Formula & Space group & Theory & Computed band gap [eV] \\
\hline
Sc2O & I4_1/amd & DFT-HSE06 & 0.0 \\
C22H18CuN2O18Yb2 & P-1 & DFT-HSE06 & 3.9 \\
BaMoOF4 & Pbcm & DFT-HSE06 & 1.6 \\
Zr4GeTe5 & C2/m & r2SCAN+rVV10 & 0.0 \\
PuHS & P-6m2 & DFT-HSE06 & 1.1 \\
La2AcO4Br & P4/mmm & DFT-HSE06 & 3.8 \\
PdPtZnAl & F-43m & DFT-r2SCAN & 0.0 \\
RbAuPuS3 & Cmcm & DFT-HSE06 & 1.4 \\
Ca2Pd6Ge & R-3m & DFT-r2SCAN & 0.0 \\
Zn(OH)2 & P212121 & GW (G₀W₀@r2SCAN) & 6.2 \\
MgSb2Se4 & C2/m & DFT-HSE06 & 0.9 \\
LuYO3 & Pnma & DFT-HSE06 & 6.1 \\